{"compound": "SnPtRhMg", "space_group": "I4̄m2", "method": "r2SCAN", "density of electronic states at ε_F [per eV per atom]": 0.26}
{"compound": "antiperovskite InSc₃N", "space_group": "Pm3̄m", "method": "r2SCAN", "density of electronic states at ε_F [per eV per atom]": 0.47}
{"compound": "RuMn₂Si", "space_group": "F4̄3m", "method": "r2SCAN", "density of electronic states at ε_F [per eV per atom]": 0.56}
{"compound": "GaIrFe₂", "space_group": "F4̄3m", "method": "r2SCAN", "density of electronic states at ε_F [per eV per atom]": 0.63}
{"compound": "RhAlPtO₆", "space_group": "P3̄1c", "method": "r2SCAN", "density of electronic states at ε_F [per eV per atom]": 0.21}
{"compound": "Y3Mg3PdPt2", "space_group": "P-62m", "method": "r2SCAN", "density of electronic states at ε_F [per eV per atom]": 0.87}
{"compound": "Np₃Hg₂CsCl₁₂", "space_group": "C2/m", "method": "r2SCAN+U", "density of electronic states at ε_F [per eV per atom]": 0.11}
{"compound": "LaCu6Ga6", "space_group": "Immm", "method": "r2SCAN", "density of electronic states at ε_F [per eV per atom]": 0.23}
{"compound": "half-Heusler BiPdYb", "method": "r2SCAN+rVV10", "density of electronic states at ε_F [per eV per atom]": 2.07}
{"compound": "orthorhombic nickel monogermanide", "space_group": "Pnma", "method": "r2SCAN", "density of electronic states at ε_F [per eV per atom]": 0.28}
{"compound": "Ti2V4Al3C3", "space_group": "C2/c", "method": "r2SCAN", "density of electronic states at ε_F [per eV per atom]": 0.42}
{"compound": "BaPd2Al", "space_group": "Pmmn", "method": "r2SCAN", "density of electronic states at ε_F [per eV per atom]": 0.33}